{"compound": "PdCr3Te8", "space_group": "No. 166", "method": "r2SCAN+rVV10", "net magnetic moment of the monolayer [μB per formula unit]": 8.09, "layer thickness z_max − z_min from atomic coordinates [angstrom]": 3.34, "single-layer strain on separation from the parent crystal [%]": -2.7, "layer-to-layer distance in the crystal [angstrom]": 6.37, "shortest distance between atoms in adjacent layers [angstrom]": 3.91}
{"compound": "Ba2NiP", "space_group": "No. 44", "method": "r2SCAN+rVV10", "net magnetic moment of the monolayer [μB per formula unit]": 0.98, "layer thickness z_max − z_min from atomic coordinates [angstrom]": 3.66, "layer-to-layer distance in the crystal [angstrom]": 8.04, "shortest distance between atoms in adjacent layers [angstrom]": 4.80}